First-principles data

Within r2SCAN+rVV10, CrN (I4/mmm, No. 139) (+2% uniaxial strain along [001], other dimensions held) (remark: doubtful) is found to have an electronic DOS in a window of about ±0.4 eV centered on the Fermi energy of 0.136 states/eV per atom. Within GGA-PBEsol, LiBiZr2Se6 (Pmm2, No. 25) (at 1.5 GPa) is found to have a direction-averaged hole mass m_h (harmonic mean) of 0.635 m₀.